r2SCAN on HSE06 geometries run on monoclinic HfO2 in P21/c, Nb on Hf's site next to interstitial F, charge -2, spin 1, about C1 symmetry, nucleus: Hf with 7 O at 2.01 to 2.27 Å, 3.37 Å from the atom with the most spin (remark: hardly checked against measurements for such a metal; the isotropic part lacks core polarization) finished: isotropic hyperfine coupling constant of ¹⁷⁷Hf = 6.59 MHz, ¹⁷⁷Hf anisotropic hyperfine parameter b (A∥ = a + 2b) = -0.14 MHz